| formula | case | functional | remark | normal translational energy E_n of Cl at time 13.04 fs [eV] | normal translational energy E_n of Cl at time 24.44 fs [eV] | normal translational energy E_n of Cl at time 40.91 fs [eV] | normal translational energy E_n of Cl at time 57.68 fs [eV] | normal translational energy E_n of Cl at time 81.7 fs [eV] |
|---|---|---|---|---|---|---|---|---|
| Cl/Cu(110) at a coverage of 1.4 atoms/nm² | recoil ejection of Cl from the surface, outermost Cl atom with 2 Cl-Cu bonds to the surface, 4.014 eV recoil along the outward surface normal, 0.72 nm² cell, 0 K, single trajectory | r2SCAN molecular dynamics | the fragment may still share charge with the slab where its flight was stopped | 3.22 | 2.37 | 1.53 | 1.07 | 0.78 |